monoclinic HfO2 [P21/c], Ba on Hf's site next to C on O's site, charge +1, spin 1/2, on the O site with 3 Hf at a mean 2.08 Å, about C1 symmetry, nucleus: Hf with 7 O at 2.01 to 2.25 Å, 3.15 Å from the atom with the most spin
functional: PBEsol on HSE06 geometries
remark: this charge is never the stable one
site spin magnetisation (Voronoi-cell integration): 0.017 electrons

a-SiO2 (4.1 OH/nm²), band of the O-H stretch of weakly hydrogen-bonded OH bonded to Si (mixed with the O-H stretch of hydrogen-bonded OH bonded to Si; one mode per cell) at the reacting site before the step O-H* + O-Si(nPr)Cl2* → (O)2Si(nPr)Cl* + HCl (earlier: Si(nPr)Cl3 binds at O-H and loses Cl as HCl), 1.5 nm² cell
functional: DFT-PBEsol
remark: not checked against measurements; one small patch, and a learned potential made the glass; rough, from few k-points
total in-plane IR intensity per cell (both components added): 630 km/mol